| formula | space group | system | functional | remark | initial-state N 1s BE shift vs. pristine bulk (one atom, 3.0 Å from defect center) [eV] | initial-state chemical shift of the N 1s binding energy with respect to the defect-free host, averaged over 2 atoms located 3.4 Å from the center of the defect [eV] |
|---|---|---|---|---|---|---|
| wurtzite AlN | P63mc | Sc on Al's site next to interstitial N, charge -3 | r2SCAN | such values missed their lab check | -2.84 | -1.92 |